DFT results

Q: What does CAM-B3LYP give for ordered RbKAgAs$_{0.25}$P$_{0.75}$ (Cm, monoclinic) (remark: doubtful: it includes the strain energy of another functional's geometry)?
A: The RbKAgP–RbKAgAs mixing energy (P21/m endmembers as reference) is 0.529 meV per atom.